{"compound": "γ-H2CdO2", "system": "+1% uniaxial strain along [100]", "method": "PBEsol", "remark": "doubtful", "maximum distance from O to its first-shell neighbors [Å]": 1.016}